Q: What does HSE06 give for a neutral Mo monovacancy in Ta2Mo2C3 (space group P-1) (28-atom host supercell)?
A: The mean density of states in a window of roughly ±0.4 eV centred on E_F is 0.305 states/eV per atom.

Q: What does r2SCAN give for TiVS2 (space group P-31m)?
A: The mean density of states in a window of roughly ±0.4 eV centred on E_F is 0.733 states/eV per atom.

Q: What does HSE06 give for a neutral Rh monovacancy (site 2 of 4) in Rh8Pt3 (space group C2/m) (33-atom host supercell)?
A: The mean density of states in a window of roughly ±0.4 eV centred on E_F is 0.982 states/eV per atom.

Q: What does HISS give for Sr4Mg2In6Al7Cd (space group P-42m) (distant dopant pair)?
A: The mean density of states in a window of roughly ±0.4 eV centred on E_F is 0.222 states/eV per atom.

Q: What does SG4 give for a Ta-on-Zr substitution (site 1 of 2) in Zr4SnS8 (space group R-3m) (on 1 of 8 sublattice sites)?
A: The mean density of states in a window of roughly ±0.4 eV centred on E_F is 0.412 states/eV per atom.

Task: estimate the LDA result for a Se-on-N substitution in Zr6NO (space group R-3) (on 1 of 4 sublattice sites).
Answer: mean density of states in a window of roughly ±0.4 eV centred on E_F 0.705 states/eV per atom

Q: What does PBEsol give for Ba2CuO4 (space group Fmmm)?
A: The mean density of states in a window of roughly ±0.4 eV centred on E_F is 0.653 states/eV per atom.

Q: What does PBEsol give for an Al-on-Zn substitution (next to 4 Hf, 4 Y and 3 Zn) in Y2Hf3Zn2 (space group R3m) (on 1 of 8 sublattice sites)?
A: The mean density of states in a window of roughly ±0.4 eV centred on E_F is 0.717 states/eV per atom.

Task: estimate the rVV10 result for a Zr-on-Ga substitution in hexagonal GaTe (on 1 of 16 sublattice sites).
Answer: mean density of states in a window of roughly ±0.4 eV centred on E_F 0.173 states/eV per atom

Q: What does r²SCAN+SOC give for a neutral N interstitial in Hf8CN7 (space group P2/m) (32-atom host supercell)?
A: The mean density of states in a window of roughly ±0.4 eV centred on E_F is 0.209 states/eV per atom.

Q: What does N12 give for Sc4MnCu3 (space group Pmmm)?
A: The mean density of states in a window of roughly ±0.4 eV centred on E_F is 1.175 states/eV per atom, the spin polarization near E_F is -28.73 % and the maximum local spin moment is 2.583 μ_B.

Task: estimate the HISS result for Ti4RhCo (space group P4/mmm).
Answer: mean density of states in a window of roughly ±0.4 eV centred on E_F 0.444 states/eV per atom and spin polarization near E_F 11.97 %

Task: estimate the r²SCAN+rVV10+SOC result for Nb substituting for Zr in Zr2V3Mn (space group R-3m) (1 in 8).
Answer: mean density of states in a window of roughly ±0.4 eV centred on E_F 0.990 states/eV per atom

Q: What does HSE12s give for Pt3Cu2In (space group C2/m)?
A: The mean density of states in a window of roughly ±0.4 eV centred on E_F is 0.252 states/eV per atom.

Q: What does rev-vdW-DF2 give for a Bi-on-Te substitution in HfSnS2Te2 (space group Imma) (on 1 of 8 sublattice sites)?
A: The mean density of states in a window of roughly ±0.4 eV centred on E_F is 0.275 states/eV per atom.

Task: estimate the r²SCAN+D3(BJ) result for Bi substituting for Te in 1T-NbTe2 (space group P-3m1) (5.56% Bi) (remark: doubtful: the cells may differ in a second way, such as a distortion that only some of them made, so their differences needn't come from the stated change).
Answer: mean density of states in a window of roughly ±0.4 eV centred on E_F 0.451 states/eV per atom

Q: What does PBEsol give for a Pb-on-Si substitution (5-fold site) in Mg5Si3 (space group I4/mcm) (doped with 4.17% lead)?
A: The mean density of states in a window of roughly ±0.4 eV centred on E_F is 0.363 states/eV per atom.

Task: estimate the rMS-RPBEl result for a Pb-on-Sb substitution in Pd6SiSb2 (space group P31m) (on 1 of 12 sublattice sites).
Answer: mean density of states in a window of roughly ±0.4 eV centred on E_F 0.324 states/eV per atom

Task: estimate the rev-vdW-DF2 result for a S-on-Se substitution (3-fold site) in Sb5Se8 (space group F-43m) (on 1 of 32 sublattice sites) (remark: doubtful: the cells may differ in a second way, such as a distortion that only some of them made, so their differences needn't come from the stated change).
Answer: mean density of states in a window of roughly ±0.4 eV centred on E_F 0.223 states/eV per atom

Q: What does SCAN give for A15 Cr3Si?
A: The mean density of states in a window of roughly ±0.4 eV centred on E_F is 0.647 states/eV per atom.

Q: What does optB86b-vdW give for SrRh2P2 (space group I4/mmm)?
A: The mean density of states in a window of roughly ±0.4 eV centred on E_F is 0.667 states/eV per atom.

Task: estimate the HSE06 result for an Au-on-Ni substitution in HfCoNiSi3 (space group R3m) (on 1 of 4 sublattice sites).
Answer: mean density of states in a window of roughly ±0.4 eV centred on E_F 0.268 states/eV per atom

Q: What does LDA give for La4InCl5 (space group P-1)?
A: The mean density of states in a window of roughly ±0.4 eV centred on E_F is 0.480 states/eV per atom.

Task: estimate the PBEsol result for neutral O at an interstitial site in Mg2Rh (space group Cmcm) (36-atom host supercell).
Answer: mean density of states in a window of roughly ±0.4 eV centred on E_F 0.307 states/eV per atom